DFT results

[HISS] an O vacancy with added Cl near the interface of amorphous SiO2 on amorphous InGaZnO4, 0.8 Å into the amorphous InGaZnO4 from interface 1 (remark: one site in one model; shallow levels aren't counted): stable charge with the Fermi level at the VBM of amorphous InGaZnO4 = 3 e, stable charge with the Fermi level at the CBM of amorphous InGaZnO4 = 1 e
[HISS] vacant O site with NH introduced, near the interface of amorphous Al2O3 on amorphous InGaZnO4, 0.6 Å into the amorphous Al2O3 from interface 1 (remark: one site in one model; shallow levels aren't counted; the passivant doesn't stay bonded at the defect): stable charge with the Fermi level at the VBM of amorphous InGaZnO4 = 2 e, stable charge with the Fermi level at the CBM of amorphous InGaZnO4 = 0.00 e